Computed values

RPBE//rev-vdW-DF2 gives PF3* on Mo(110) (remark: the same calculation in rev-vdW-DF2 missed its lab check on binding energies) an adsorption free energy in the harmonic approximation at 200 °C and 10 Pa of 0.33 eV, an adsorption free energy in the harmonic approximation at 300 °C and 10 Pa of 0.58 eV and an adsorption free energy in the harmonic approximation at 400 °C and 10 Pa of 0.82 eV.